At the r2SCAN meta-GGA level, NpSi3 (Pm-3m) shows an absolute local spin moment on Np including SOC of 2.72 μB.
At the r2SCAN meta-GGA level, orthorhombic SrCa2Zn2 (Cmmm, no. 65) shows an ε″ (interband, 0.5 eV) of 57, an ε″ (interband, 0.75 eV) of 40, an ε″ (interband, 1 eV) of 25, an ε″ (interband, 1.25 eV) of 17, an ε″ (interband, 1.5 eV) of 12 and an ε″ (interband, 2 eV) of 5.5.